Formula  Symmetry  Method  Remark  Heat of formation [eV atom⁻¹]
Pb6Si3C  I-4m2  TM  doubtful: it includes the strain energy of another functional's geometry  0.57
tetragonal Pt2NiPdGe2  P-4m2  MACE-MPA-0 (machine-learned potential)  -  -0.36
TiNiSi2  Cmcm  optB86b-vdW  doubtful: it includes the strain energy of another functional's geometry  -0.54
triclinic Mg2Zn4Se5S  P1  vdW-DF  doubtful: it includes the strain energy of another functional's geometry  -0.97
Co2Ag2Cu3  Cm  LDA  doubtful: it includes the strain energy of another functional's geometry  0.25
monoclinic Nb2V2Pt  P2/m  LDA  doubtful: it includes the strain energy of another functional's geometry  -0.17
K3NaNb4O12  Im-3m  AM05  doubtful: it includes the strain energy of another functional's geometry  -2.48
Ni2Cu4Al9  P-3m1  optB88-vdW  doubtful: it includes the strain energy of another functional's geometry  -0.36
rhombohedral Sn3Ge3Si2  R3m  r²SCAN  -  0.16
tetragonal Rh8Au  I4/mmm  r²SCAN  doubtful: it includes the strain energy of another functional's geometry  0.08
cubic LiErNiSn  F-43m  PET-OMat-S (machine-learned potential)  -  -0.60
PdRu6Sn4  P3m1  PET-OMat-S (machine-learned potential)  -  0.12